Task: estimate the LDA result for an α-In2Se3-type monolayer of AlInS3 (S-Al-S-In-S from the bottom) (the polar form is the one with its fourfold metal below, uniform polarization reversal at fixed lattice) (remark: not checked against measurements).
Answer: polarisation switching barrier measured from the polar form 155.86 meV per 5-atom cell and ΔE<sub>sw</sub> back from the reversed form 46.67 meV per 5-atom cell